Simulation summary

[r²SCAN+rVV10] CuKO [I4/mmm]: density ρ = 3.43 g/cm3, decomposition energy ΔEd (compound minus competing phases) = -59 meV per atom, cohesive energy Ec = 3.73 eV per atom [experimental value: CuKO (KAgO type, I-4m2): density 3.27 g/cm³ (directly measured density)]